{"formula": "bixbyite O3Y2", "case": "vacant Y site (Va_Y), charge -2, spin 1/2, on the Y site with 6 O at a mean 2.28 Å, about C1 symmetry, nucleus: Y with 6 O at 2.23 to 2.32 Å, 2.3 Å from the atom with the most spin", "xc": "r2SCAN on HSE06 geometries", "remark": "this charge is never the stable one; the isotropic part lacks core polarization", "A_iso(⁸⁹Y) [MHz]": 6.86, "anisotropic ⁸⁹Y hyperfine parameter b (A∥ = a + 2b) [MHz]": -0.45}
{"formula": "a-Al2O3", "case": "reaction Al-O + NH3 → Al-NH2 + H-O of one molecule with one Al-O bond, transition state at one 1.88 Å bond chosen for its low TS energy, attacked Al coordinated by 5 O, leaving O by 3 Al at 94° and 131° to that bond", "xc": "r2SCAN+rVV10", "remark": "a learned potential made the glass; other bonds change too; the attacked bond doesn't fully break", "Bader charge on the attacked Al atom [e]": 2.51, "Bader charge q(O) of the leaving atom [e]": -1.56, "net Bader charge on the reacting molecule's N [e]": -1.59, "Bader charge of the transferred hydrogen [e]": 0.59}